Calculated properties

a 5-layer MoS2 slab with the stacking sequence AbA BcB AbA BcB AbA (sites lettered from the bottom, anions in capitals) was studied in DFT-LDA (remark: not checked against measurements), where its Δz between the facing atomic planes of layers 1 and 2 (bottom layer = 1) equals 2.889 Å, its Δz between the facing atomic planes of layers 2 and 3 (bottom layer = 1) equals 2.900 Å, its Δz between the facing atomic planes of layers 3 and 4 (bottom layer = 1) equals 2.900 Å and its Δz between the facing atomic planes of layers 4 and 5 (bottom layer = 1) equals 2.889 Å.